Computed values

- tantalum mononitride (TaN) [#186]: PET-MAD-S 1.6 (machine-learned potential) heat of formation -0.93 eV/atom; vs expt.: TaN (phase not stated): formation enthalpy = -58.2 kcal/mol, or -1.26 eV/atom (298 K)